At the DFT (PBE) level, SrPbZrTiO6 in Pmm2 (remark: doubtful) shows a mean electron mass of 0.82 electron masses. According to WC, zinc-blende AlP in F-43m has a mean electron mass of 0.31 electron masses. According to r2SCAN+D3(BJ), monoclinic ZrBr₄ in P2/c (remark: doubtful) has a mean electron mass of 3.14 electron masses. At the rev-vdW-DF2 level, rhombohedral GeSb₂Se₄ in R3m (remark: doubtful: the gap is so narrow that the bands may be inverted) shows a mean electron mass of 0.17 electron masses.